At the DFT-HSE06 level, CdIr2Sn2 (P-3m1) ((0001) biaxial strain, ε = +3%) shows a lowest q = 0 optical phonon frequency ν_opt (minus sign if imaginary) of 66.25 cm^-1.

According to DFT-r2SCAN, NNi6Zn2 (Fm-3m) has a total EPC strength λ of 0.300 and an electronic mean free path at T = 300 K of 5.896 nm.

According to DFT-r2SCAN, AlGaInP4Y (Pm) has a static k value of 12.0.

According to DFT-HSE06, HgInPSe (R3m) has a cell volume per atom of 27.3 Å³ per atom.